Simulation summary

monoclinic hafnium dioxide [P21/c, no. 14], point defect Si_{Hf}, charge +1, spin 1/2, about C1 symmetry, nucleus: O with 1 Si at 1.79 Å and 2 Hf at 2.39 to 2.51 Å, 2.19 Å from the atom with the most spin | r2SCAN on HSE06 geometries | ¹⁷O C_Q 6.97 MHz | integrated spin magnetization in the atom's Voronoi volume 0.431 electrons